| Crystal | System | Functional | Remark | log10 of net reaction events per site per second at 150 °C, disregarding competing reactions | log10 of net reaction events per site per second at 250 °C, disregarding competing reactions | log10 of net reaction events per site per second at 350 °C, disregarding competing reactions | log10 of net reaction events per site per second at 450 °C, disregarding competing reactions |
|---|---|---|---|---|---|---|---|
| methylated amorphous SiO2 (a model of SiOCH), with 2.8 Si-CH3 and 1.4 OH per nm², carrying the product of O-H* + Mo(NtBu)2(NMe2)2 → O-Mo(NtBu)2(NMe2)* + HNMe2 | reaction Mo(NtBu)2(NMe2)* + H2 → MoH(NtBu)(NHtBu)(NMe2)*, 1.45 nm² cell, gas at 10 Pa | transition-state theory on rev-vdW-DF2//r²SCAN+rVV10 | not checked against measurements; one patch of a glass that a learned potential made; the product can fall back, so it assumes a further step that takes 1 s; the reference surface relaxed to a lower form; the slab may have a lower form; with estimated vibrations | -15.2 | -12.4 | -12.2 | -12.1 |
| a-Si$_3$N$_4$ surface bearing 4.3 NH$_2$ groups and 4.3 NH groups per nm² | reaction NH2* + OctPO3H2 → C8H18O3P* + NH3 (OctPO3H2 = octylphosphonic acid), lateral cell area 2.33 nm², under 10 Pa of gas | transition-state theory on HSE06-D3(BJ)//r²SCAN+rVV10 | r2SCAN+rVV10 missed its lab check on sticking probabilities; its edge-sharing tetrahedra may be unusually reactive; one patch of a glass that a learned potential made; other bonds change too; the slab has a lower form; with estimated vibrations | 3.8 | 4.2 | 4.2 | 4.0 |